DD-PBE0 on HSE06 geometries run on Si (silicon), (Sb(Si)–C(i)) defect complex, charge +2, spin 1/2, about Cs symmetry, nucleus: Si with 4 Si at 2.33 to 2.36 Å, 3.36 Å from the atom with the most spin, mean of 2 alike finished: spin density integrated over the atom's Voronoi cell = 0.034 electrons